Calculated properties

GGA-PBEsol gives the band of the bend of CH bonded to two C and Hf (the 5th highest in wavenumber of 5 such; 5 modes per cell) at the reacting site after the step N-H* + Hf(MeCp)2Me(OMe) → N-Hf(MeCp)2(OMe)* + CH4 on β-Si3N4(0001) with 6.0 NH2 and 6.0 NH per nm² (1.5 nm² cell) (remark: not checked against measurements; the product may have lower forms; rough, from few k-points) an IR intensity per cell summed over both in-plane directions of 310 km/mol.